First-principles data

Task: estimate the r2SCAN+rVV10 result for OsICl6 (C2/m).
Answer: mean combined spin moment of each Os atom and the polarization it induces 3 Bohr magnetons

Q: What does DFT-r2SCAN give for Mg8Sb (I4/mmm)?
A: The imaginary part of the dielectric constant due to interband transitions at 3 eV is 6.1 and the imaginary part of the dielectric constant due to interband transitions at 5 eV is 1.4.

Task: estimate the r2SCAN+rVV10 result for ErSc2In3Se6 (C2/m) (remark: 4f levels left out).
Answer: E above hull 39 meV/atom and calculated density 5.77 g/cc

Task: estimate the DFT-r2SCAN result for La4Mg7Si6 (C2/m).
Answer: stiffness coefficient c44 50.5 GPa, stiffness coefficient c55 41.0 GPa, stiffness coefficient c66 53.5 GPa, stiffness coefficient c15 11.5 GPa, stiffness coefficient c25 -5.7 GPa and stiffness coefficient c35 -0.4 GPa